Calculated properties

1. Co3Sn4 (R-3m): hybrid DFT (HSE06) formation energy from the elements 0.19 eV/atom
2. GaAlSbAs (Pmm2): DFT (r2SCAN) median of the optical transition energies 3.946 eV